With GGA-PBE, we obtain for the Ti-Mo-Nb-Ru compound TiMoNb3Ru5 (space group Pm) (uniaxial strain ε = +3% along [100]) a maximum first-shell Mo–neighbour separation r_max of 2.704 Å and a mean strain normal to the load axis of -0.983 %.
Calculations on the Ir-Cu compound Ir2Cu (space group I4/mcm) with MACE-MPA-0 (machine-learned potential) (remark: without LO-TO splitting) yield a maximum zone-center phonon frequency (no LO-TO splitting) of 408 cm⁻¹.
Calculations on the Rh-Ni-Cu compound Rh2Ni7Cu19 (space group P4mm) with GGA-PBE yield a formation energy from the elements of 0.03 eV/atom.
With GGA-PBEsol, we obtain for potassium platinum fluoride (K2PtF4) (space group Fmmm) a calculated energy band gap of 0.00 eV.